DFT results

Q: What does LAK on r2SCAN geometries give for a Zn atom (bonded to 5 O; 3.94 Å from the defect) at interstitial H (charge -1; as a hydroxyl; nearest metals Ga at 2.5 Å, Zn at 2.7 Å, In at 3.0 Å, In at 3.2 Å and Zn at 3.6 Å) in amorphous InGaZnO4 (remark: such values missed their lab check; a learned potential made the glass; metals trap two of the electrons, and in HSE06 such forms are almost never as stable as charge +1; includes a lasting rearrangement of the glass)?
A: The QCC C_Q for Zn-67 is 23.0 MHz.

Task: estimate the LAK on r2SCAN geometries result for a Zn atom (bonded to 4 O at 1.92 to 2.02 Å) in amorphous In-Ga-Zn-O (In:Ga:Zn = 2:1:1) (no defects, quench #1) (remark: such values missed their lab check; a learned potential made the glass).
Answer: QCC C_Q for Zn-67 -13.2 MHz

Task: estimate the LAK on r2SCAN geometries result for a Zn atom (bonded to 3 O; to 4 O without the defect; 1.72 Å from the defect) at an O vacancy (charge 0; the missing O was bonded to 1 In and 3 Zn; nearest metals Zn at 1.5 Å, Zn at 1.7 Å, In at 1.9 Å, Zn at 2.5 Å and Zn at 3.6 Å) in amorphous In-Ga-Zn-O (In:Ga:Zn = 1:1:4) (remark: such values missed their lab check; a learned potential made the glass).
Answer: QCC C_Q for Zn-67 14.4 MHz

Task: estimate the HSE06 on r2SCAN geometries result for a Zn atom (bonded to 5 O; 2.38 Å from the defect) at interstitial H (charge +1; as a hydroxyl; nearest metals Zn at 2.4 Å, In at 2.5 Å, Zn at 2.5 Å, In at 2.6 Å and In at 2.6 Å) in amorphous In-Ga-Zn-O (In:Ga:Zn = 4:2:3) (remark: such values missed their lab check; a learned potential made the glass).
Answer: QCC C_Q for Zn-67 -20.1 MHz

Q: What does DFT (r2SCAN) give for a Zn atom (bonded to 4 O; 3.80 Å from the defect) at an O vacancy holding two H (charge 0; as two H on metals; the missing O was bonded to 4 In; nearest metals In at 2.1 Å, In at 2.2 Å, In at 2.7 Å, In at 3.0 Å and In at 3.5 Å) in amorphous In-Zn oxide (In:Zn = 2:1) (remark: such values missed their lab check; a learned potential made the glass; the structure isn't a minimum in HSE06)?
A: The QCC C_Q for Zn-67 is -15.0 MHz and the EFG asymmetry parameter η is 0.49.

Task: estimate the HSE06 on r2SCAN geometries result for a Zn atom (bonded to 4 O at 1.90 to 2.08 Å) in amorphous In-Ga-Zn oxide (In:Ga:Zn = 3:2:1) (defect-free, quenched sample 1) (remark: such values missed their lab check; a learned potential made the glass).
Answer: QCC C_Q for Zn-67 21.6 MHz

Q: What does HSE06 on r2SCAN geometries give for a Zn atom (bonded to 4 O; 3.61 Å from the defect) at interstitial H (charge +1; as a hydroxyl; nearest metals Zn at 2.5 Å, Zn at 2.5 Å, In at 2.7 Å, Ga at 2.9 Å and Zn at 3.0 Å) in amorphous In-Ga-Zn-O (In:Ga:Zn = 1:3:6) (remark: such values missed their lab check; a learned potential made the glass; the structure isn't a minimum in HSE06)?
A: The QCC C_Q for Zn-67 is 18.4 MHz.

Task: estimate the HSE06 on r2SCAN geometries result for a Zn atom (bonded to 4 O; 3.28 Å from the defect) at an O vacancy holding one H (charge +1; as H on metal; the missing O was bonded to 2 Ga and 1 Zn; nearest metals Ga at 1.7 Å, Zn at 1.8 Å, Ga at 3.0 Å, Zn at 3.5 Å and Zn at 3.5 Å) in amorphous ternary oxide containing gallium and zinc in a mole ratio of 1 to 5 (remark: such values missed their lab check; a learned potential made the glass; includes a lasting rearrangement of the glass; the sign means little, as η is near 1).
Answer: QCC C_Q for Zn-67 -9.5 MHz

Q: What does LAK on r2SCAN geometries give for a Zn atom (bonded to 4 O; 3.82 Å from the defect) at an O vacancy holding one H (charge +1; as H on metal; the missing O was bonded to 3 In and 1 Ga; nearest metals Ga at 1.7 Å, In at 2.3 Å, In at 2.6 Å, In at 2.7 Å and In at 3.3 Å) in amorphous In-Ga-Zn oxide (In:Ga:Zn = 3:1:1) (remark: such values missed their lab check; a learned potential made the glass)?
A: The QCC C_Q for Zn-67 is -28.8 MHz.

Q: What does DFT (r2SCAN) give for a Zn atom (bonded to 4 O at 1.92 to 2.05 Å) in amorphous In-Ga-Zn-O (In:Ga:Zn = 3:1:2) (no defects, quench #3) (remark: such values missed their lab check; a learned potential made the glass)?
A: The QCC C_Q for Zn-67 is 10.8 MHz and the EFG asymmetry parameter η is 0.57.

Q: What does LAK on r2SCAN geometries give for a Zn atom (bonded to 4 O; 3.92 Å from the defect) at interstitial H (charge -1; as a hydroxyl; nearest metals Zn at 2.3 Å, Zn at 2.4 Å, In at 2.5 Å, Zn at 2.8 Å and Zn at 3.1 Å) in amorphous In-Ga-Zn-O (In:Ga:Zn = 1:1:2) (remark: such values missed their lab check; a learned potential made the glass; metals trap two of the electrons, and in HSE06 such forms are almost never as stable as charge +1; the sign means little, as η is near 1)?
A: The QCC C_Q for Zn-67 is -17.2 MHz.

Task: estimate the DFT (r2SCAN) result for a Zn atom (neighbours O at 1.90, 1.93 and 1.96 Å; nearest metal Zn at 2.83 Å; 2.27 Å from the defect) at an O vacancy (charge +2; the missing O was bonded to 1 In and 3 Zn; nearest metals Zn at 2.1 Å, In at 2.2 Å, Zn at 2.3 Å, Zn at 2.4 Å and In at 3.4 Å) in amorphous ternary oxide containing indium and zinc in a mole ratio of 1 to 3 (remark: such values missed their lab check; a learned potential made the glass; includes a lasting rearrangement of the glass).
Answer: QCC C_Q for Zn-67 48.8 MHz and EFG asymmetry parameter η 0.19

Q: What does LAK on r2SCAN geometries give for a Zn atom (with a share of the trapped electrons; neighbours O at 1.99, 2.06 and 2.14 Å; nearest metal Zn at 2.50 Å; 1.78 Å from the defect) at an O vacancy (charge 0; the missing O was bonded to 1 In, 1 Ga and 2 Zn; nearest metals Zn at 1.6 Å, Ga at 1.8 Å, Zn at 1.8 Å, In at 2.9 Å and Zn at 3.4 Å) in amorphous In-Ga-Zn-O (In:Ga:Zn = 2:1:2) (remark: such values missed their lab check; a learned potential made the glass)?
A: The QCC C_Q for Zn-67 is 21.4 MHz and the EFG asymmetry parameter η is 0.43.

Q: What does DFT (r2SCAN) give for a Zn atom (bonded to 4 O at 1.91 to 2.10 Å) (the higher in coupling of 2 such) in amorphous In-Ga-Zn oxide (In:Ga:Zn = 5:1:6) (defect-free, quenched sample 3) (remark: such values missed their lab check; a learned potential made the glass)?
A: The QCC C_Q for Zn-67 is 26.0 MHz and the EFG asymmetry parameter η is 0.49.

Q: What does HSE06 on r2SCAN geometries give for a Zn atom (bonded to 5 O; 3.84 Å from the defect) at an O vacancy holding two H (charge +2; as one H on metal and a hydroxyl; the missing O was bonded to 1 In and 3 Zn; nearest metals Zn at 1.9 Å, Zn at 2.2 Å, In at 2.3 Å, Zn at 2.8 Å and Zn at 3.1 Å) in amorphous ternary oxide containing indium and zinc in a mole ratio of 1 to 5 (remark: such values missed their lab check; a learned potential made the glass)?
A: The QCC C_Q for Zn-67 is 23.6 MHz.

Task: estimate the r2SCAN with semicore states result for a Zn atom (bonded to 4 O at 1.88 to 2.17 Å) in amorphous In-Ga-Zn-O (In:Ga:Zn = 1:2:1) (no defects, quench #1) (remark: such values missed their lab check; a learned potential made the glass).
Answer: QCC C_Q for Zn-67 25.4 MHz